Calculated properties

r2SCAN-D4/SMD//B3LYP-D4 run on aqueous oxidation of the Si-B bond of SiH2(OH)-BH3⁻ (a cluster model of boron-doped silicon) by peracetic acid with HF, microsolvated by 3 additional waters, 1 M etchant with its components preassociated, oxidation in a single step (remark: this method missed its lab check; the change with temperature is unreliable; another of the molecules may react from a side branch more easily) finished: decadic logarithm of the Eyring–Polanyi rate per bond in s⁻¹ at 80 °C with the pre-formed etchant complex at 1 mol dm⁻³ = 4.8
r2SCAN+rVV10//rev-vdW-DF2 run on AlCl3* on Al-terminated NiAl(100) (remark: the same calculation in rev-vdW-DF2 missed its lab check) finished: adsorption energy ΔE_ads (exothermic negative) = -2.91 eV, reaction energy of formation from solid aluminum, gaseous HCl and gaseous H2 = -6.03 eV
r2SCAN on r2SCAN+rVV10 geometries run on bare CoSi2(111) slab whose topmost trilayer is Si–Co–Si, surface Co atom (bonded to 7 Si, and to I of the adsorbate; 0.5 Å below the adsorbate-free surface's top heavy atom) beside reacted HfI4 (split into HfI3 (on Co and Si) and I (on Co and Si)), surface coverage 0.91 nm⁻² (remark: other products may be lower) finished: ground-state partial charge on Co from Bader analysis = -0.89 e, final-state Bader charge of Co, including the core-hole charge = -0.63 e
RPBE//r2SCAN+rVV10 run on β-Si3N4(0001) with 6.0 NH2 and 6.0 NH per nm², reaction N-H* + AlBr3 → N-AlBr2* + HBr (first ligand exchange), 1.50 nm² cell (remark: r2SCAN+rVV10 missed its lab check on barriers; a higher saddle may lie on the way; the saddle may be that of another motion) finished: E_a (from the adsorbed state) = 1.52 eV, E_TS relative to the separated reactants = 0.33 eV, reverse activation energy from an intermediate = 0.30 eV, overall barrier E_b (biggest climb from any state to a downstream state, up to and including desorption) = 1.52 eV
DFT (r2SCAN) run on amorphous In-Ga-Zn oxide (In:Ga:Zn = 5:1:6), O atom (bonded to 2 In, 1 Ga and 1 Zn; 3.20 Å from the defect) at an O vacancy (charge +2; the missing O was bonded to 1 In and 3 Zn; nearest metals Zn at 2.2 Å, In at 2.3 Å, Zn at 2.3 Å, Zn at 2.9 Å and Zn at 3.7 Å) (remark: such values missed their lab check; a learned potential made the glass; includes a lasting rearrangement of the glass) finished: ¹⁷O QCC (C_Q) = -1.65 MHz, electric-field-gradient (EFG) asymmetry η = 0.84
BEEF-vdW on rescaled rev-vdW-DF2 geometries run on one Ag solute atom at a substitutional site 5.2 Å under the FM Ni(100) surface (remark: the same calculation in rev-vdW-DF2 missed its lab check on pure metals) finished: substitution energy of Ag for Ni relative to solid Ag and ferromagnetic bulk Ni = 1.16 eV
DFT (r2SCAN) run on indium zinc oxide (amorphous, 1 In per 5 Zn), O atom (bonded to 4 Zn; 3.24 Å from the defect) at interstitial H (charge -1; as a hydroxyl; nearest metals Zn at 2.4 Å, Zn at 2.5 Å, Zn at 2.7 Å, Zn at 2.8 Å and Zn at 2.8 Å) (remark: such values missed their lab check; a learned potential made the glass; it may ionize in a larger cell; metals trap two of the electrons, and in HSE06 such forms are almost never as stable as charge +1) finished: ¹⁷O QCC (C_Q) = 4.22 MHz, electric-field-gradient (EFG) asymmetry η = 0.20
ωB97M-V/SMD//B3LYP-D4 with 12 explicit outer waters run on [Bi(C6H4O2)2(H2O)]⁻(aq), square pyramidal, singlet, ligand bound by 4 phenolic O; ligand, in any protonation state: catecholate finished: net intrinsic atomic orbital charge of the outer-sphere water molecules = -0.42 e
binary-encounter-Bethe (BEB) theory on G0W0 levels//ωB97X-D3(BJ) run on gaseous ICl, name: iodine monochloride (remark: not checked against measurements) finished: peak position of the electron-impact ionization cross section = 60 eV
LAK on r2SCAN geometries run on amorphous In-Ga oxide (In:Ga = 3:1), O atom (bonded to 2 In and 1 Ga at 1.95 to 2.09 Å), defect-free, quenched sample 8 (remark: such values missed their lab check; a learned potential made the glass) finished: ¹⁷O QCC (C_Q) = 3.67 MHz
LAK on r2SCAN geometries run on oxygen-doped silicon (Fd-3m) with a substitutional dopant concentration of 3.9×10²⁰ cm⁻³ (0.781 at.%), ordered uncharged dopants of point symmetry mm2, r2SCAN-optimized lattice of the undoped material, spin-orbit effects ignored (remark: not checked against measurements) finished: impurity potential seen by electrons 0.04 eV from E_C at a crystal momentum transfer of 0.58 Å⁻¹ (rms matrix element × V_cell) = 76 eV Å³
r2SCAN-D4/SMD//B3LYP-D4 run on Si–N bond-breaking reaction in the etching of SiCN by aqueous OH⁻ with N(CH3)4⁺, modeled by the Si(CH3)(NH2)2-NHSiH3 cluster, 3 additional explicit water molecules, 1 M preassociated etchant, associative pathway (remark: this method missed its lab check; ωB97M-V's Si-N barriers are far below those from measured etch rates) finished: activation free energy at 25 °C (largest rise from the reactants or any earlier minimum) = 69.8 kJ mol⁻¹, decadic logarithm of the Eyring–Polanyi rate per bond in s⁻¹ at 25 °C with the pre-formed etchant complex at 1 mol dm⁻³ = 0.6